Computed values

r²SCAN+rVV10 run on CsRbNaBi (P63mc) finished: energy of formation = -0.51 eV per atom
r2SCAN meta-GGA run on Hf27P16 (Immm) finished: energy of formation = -1.17 eV per atom